Simulation summary

HSE06 gives a N_O-N_O pair in cassiterite (stannic oxide) (charge 0, spin 1, about C2h symmetry, nucleus: Sn with 6 O at 2.04 to 2.07 Å, 4.71 Å from the atom with the most spin, mean of 2 alike) (remark: the isotropic part lacks core polarization) a tin-119 hyperfine tensor eigenvalue with the smallest absolute value of 11.3 MHz, an intermediate-magnitude principal value of the ¹¹⁹Sn hyperfine tensor of 11.3 MHz and a principal ¹¹⁹Sn hyperfine coupling constant of largest magnitude of 12.2 MHz. HSE06 gives Cu on Zn's site next to Sn on Zn's site in wurtzite ZnO in P63mc (charge +2, spin 1/2, about C1 symmetry, nucleus: Sn with 4 O at 1.95 to 1.96 Å, part of the defect, 3.49 Å from the atom with the most spin) (remark: rough, as it's sensitive to the k-mesh; the isotropic part lacks core polarization) a tin-119 hyperfine tensor eigenvalue with the smallest absolute value of 4.88 MHz, an intermediate-magnitude principal value of the ¹¹⁹Sn hyperfine tensor of 6.74 MHz and a principal ¹¹⁹Sn hyperfine coupling constant of largest magnitude of 7.40 MHz.